First-principles data

Crystal; Space group; System; Functional; Calculated band gap [eV]; experiment
Cu1 F4 Sb1; Cmmm, #65; under 8 GPa pressure; DFT (r2SCAN); 0.0; -
Ag3 O2 Rb1; P-3m1, #164; -; PBE0; 3.2; -
Zn3Al2Ge3N8; Pm; -0.8% uniaxial strain along [100]; DFT (PBE); 0.0; -
Ba1 C2 Cl2 N2 Pb1 S2; Pm, #6; -0.8% axial strain in the [010] direction; revTPSS; 3.0; -
Mg1 O2 Zn1; I41/amd, #141; +1% axial strain in the [100] direction; PBEsol+D3; 2.1; Mg0.5Zn0.5O (alloy): band gap 4.5 eV (film)
LiNbO3 (lithium niobate); C2/c, #15; -; DFT (LDA); 3.5; LiNbO3 (R3c): optical gap 3.78 eV
HfZrO4; I41/a; -; HSE06@PBE; 6.3; -
Hf2N2O; Cc; -; HSEsol; 3.5; -